Q: What does r2SCAN ΔSCF on r2SCAN+rVV10 geometries give for a surface Hf atom (bonded to 6 O, and to N of the adsorbate; 1.5 Å below the adsorbate-free surface's top heavy atom) beside intact adsorbed HNEt2 on hydroxylated monoclinic HfO2(-111) surface (2.3 terminal OH/nm², 2.3 bridging OH/nm²) (coverage 0.76 per nm²) (remark: its lab check passed, but had no case like this; its calibration, in a metal, may not carry over; less sure for a transition metal in a compound)?
A: The BE(Hf 4f7/2) relative to E_vac of the surface prior to adsorption (single-line experimental calibration) is 21.49 eV.